crystal, space group, case, functional, remark, work function [eV], observed
RhPt2Cu8, "C2/m, #12", "(100) facet, d_slab = 12.7 Å", BEEF-vdW, -, 5.28, -
Sc3P, "Pnma, #62", "(010) facet, d_slab = 8.3 Å", r²SCAN, -, 3.24, -
In2PAs, "P-6m2, #187", "(11-20) facet, d_slab = 9.7 Å", HSE06, -, 5.32, -
ZrV2Ru3, "P4/mmm, #123", "(110) facet, d_slab = 6.3 Å", PBEsol, -, 4.52, -
NiBiSe, -, "slab model of the (001) surface, ≈9 Å thick, Bi → In substitution at the outermost Bi sites", r²SCAN, -, 4.24, -
η-AuSn4, "Ccce, #68", "(010) facet, d_slab = 17.6 Å", vdW-DF-C09, -, 4.00, -
LuCuIn, P-62m, "(10-10) surface, 18.9 Å film", r2SCAN+D3(BJ)-ATM, -, 3.61, -
TiMo2, I4/mmm, "(110) surface, 4.4 Å film", PBEsol, -, 4.55, -
PtCu, I41/amd, "(001) surface, 9.5 Å film", r²SCAN, -, 5.40, -
Co, Fm-3m, "(111) surface, 4.0 Å film", LDA, -, 5.44, "Co (fcc, Fm-3m): work function = 5 eV"
Mg3TaPd4, P4/mmm, "(110) surface, 10.3 Å film", PBEsol, -, 4.13, -
W2TiSiC4, P3m1, "(11-20) surface, 6.4 Å film", r²SCAN, "doubtful: the cells may differ in a second way, such as a distortion that only some of them made, so their differences needn't come from the stated change", 4.51, -
MgSc4Al5, "P4/mmm, #123", "(110) facet, d_slab = 4.5 Å", HSE06, -, 3.50, -
ScRh6Ga5, Cmmm, "(010) surface, 12.8 Å film", PBEsol, -, 4.99, -
Au2Ag8In, "C2/m, #12", "(001) facet, d_slab = 18.7 Å", HISS, -, 4.18, -
Mg2Sc3Cu, "P4/mmm, #123", "(110) facet, d_slab = 4.6 Å", r²SCAN, -, 3.29, -
Hf2Sn, "I4/mmm, #139", "(001) facet, d_slab = 19.2 Å", rev-vdW-DF2, -, 4.09, -
HfMoSn2Se8, -, "Ga substituting for Sn in a sheet, 1 in 6", MS1, "doubtful: the cells may differ in a second way, such as a distortion that only some of them made, so their differences needn't come from the stated change", 5.59, -
Sr2Ca2Mg, "I4/mmm, #139", "(110) facet, d_slab = 14.7 Å", r2SCAN+SOC, -, 2.76, -
La3CoBi, "I4/mcm, #140", "(100) facet, d_slab = 14.9 Å", TASK, -, 1.21, -
Ag2In3, "P4/mbm, #127", "(100) facet, d_slab = 3.7 Å", r²SCAN, doubtful, 3.91, -
Sc5AuCu4, "P4/mmm, #123", "(101) facet, d_slab = 12.7 Å", PBEsol, -, 3.69, -
Li2IrCl6, "R-3, #148", "free-standing 2D crystal, 2-layer", vdW-DF, doubtful, 7.16, -
WPt5Zn4, "P4/mmm, #123", "(101) facet, d_slab = 11.0 Å", HSE03, -, 4.57, -
FeCoNi4, Pmm2, "(110) surface, 6.0 Å film", r²SCAN, -, 4.97, -
V3PtN, "C2/m, #12", "(100) facet, d_slab = 8.8 Å", HSE03, -, 4.82, -
Nb5Pd4Au, "P4/mmm, #123", "(110) facet, d_slab = 7.9 Å", r²SCAN, -, 4.24, -
Y2ZnSn, P21/m, "(100) surface, 11.2 Å film", r2SCAN+rVV10, -, 3.88, -
HfCo2P2, P-3m1, "(10-11) surface, 13.9 Å film", rMS-RPBEl, -, 4.17, -
HfCoSi2, Cmcm, "(001) surface, 7.8 Å film", LDA, -, 4.59, -
ScNiCu, "I4mm, #107", "(110) facet, d_slab = 9.0 Å", PBEsol, -, 3.78, -
HfCu4Zn4, I4/mmm, "(100) surface, 8.4 Å film", HSE06, -, 4.41, -